Calculated properties

compound & symmetry & system & functional & remark & specific surface energy [J/m2] \\
\hline
Gd2CdSe4 & Fd-3m & (111) surface & r2SCAN & - & 0.60 \\
(HI)(I2) & P-1 & (1-10) surface & r²SCAN+rVV10 & - & 0.22 \\
Nb2FeAl3 & P63/mmc & (11-20) surface & r2SCAN & - & 2.25 \\
aluminium antimonide(331) surface & - & - & r2SCAN & may be polar & 0.86 \\
Sb$_8$S$_3$(01-18) surface & R-3m, #166 & - & r²SCAN+rVV10 & perhaps lowered by a distortion & 0.45 \\
Hf$_3$SnO$_8$(11-1) surface & P2, #3 & - & r2SCAN & - & 1.53 \\
Mg$_4$Rh$_3$Au(01-18) surface & R-3m, #166 & - & r2SCAN & - & 1.60 \\
LuFeB4 & Pbam & (111) surface & r2SCAN & - & 2.63 \\
LaIrSn(11-21) surface & P-62m, #189 & - & r2SCAN & - & 1.05 \\
Hf2Ni & I4/mcm & (112) surface, no spin & r2SCAN & - & 2.13 \\
Na$_2$AgF$_4$(10-2) surface & P2$_1$/c, #14 & - & r2SCAN & - & 0.28 \\
ZrMoO$_5$(130) surface & C2/c, #15 & - & r2SCAN & - & 0.57 \\
Mg$_3$Se$_2$S(010) surface & Cc, #9 & - & r²SCAN+rVV10 & - & 0.69 \\
KBPO$_4$F(100) surface & Cc, #9 & - & r2SCAN & - & 0.68 \\
LiCaFeN$_2$(011) surface & P2$_1$/c, #14 & - & r2SCAN & - & 1.20 \\
Pd$_5$Au$_7$(40-1) surface & C2/m, #12 & - & r2SCAN & perhaps lowered by a distortion & 1.23 \\
SrBi$_2$O$_6$(10-12) surface & P-31m, #162 & - & r²SCAN+rVV10 & - & 1.19 \\
sulvanite-type copper niobium sulfide(311) surface & - & - & r²SCAN+rVV10 & may be polar & 0.80 \\
Co4Ga3Sn & R-3m & (01-15) surface & r2SCAN & - & 1.36 \\
LiCaBi(331) surface & F-43m, #216 & - & r2SCAN & - & 0.51 \\
V2GaN & P63/mmc & (10-10) surface & r2SCAN & - & 1.56 \\
KNaSO$_4$(11-20) surface & P3m1, #156 & - & r2SCAN & - & 0.38 \\
RbHSeO$_3$(001) surface & P-1, #2 & - & r2SCAN & - & 0.12 \\
Zr$_8$Bi(110) surface & Cmcm, #63 & - & r2SCAN & - & 1.47 \\
FeCo3Ni3 & P63/m & (0001) surface & r2SCAN & - & 2.27 \\
HfNb$_2$Mo(111) surface & F-43m, #216 & - & r2SCAN & - & 2.42 \\
Dy4CoAl & F-43m & (111) surface & r2SCAN & - & 1.19 \\
Fe$_4$CoAl(10-10) surface & P3m1, #156 & - & r2SCAN & - & 2.56 \\
K$_3$Cu$_3$P$_2$(0001) surface & R-3m, #166 & - & r2SCAN & - & 0.30 \\
HgZn$_2$SeS$_2$(100) surface & Cmc2$_1$, #36 & - & r²SCAN+rVV10 & - & 0.43 \\
AgAlO2 & P63/mmc & (10-10) surface & r²SCAN+rVV10 & - & 1.27 \\
La$_3$Ni$_4$Si$_4$(017) surface & Immm, #71 & spin polarization neglected & r2SCAN & - & 1.17 \\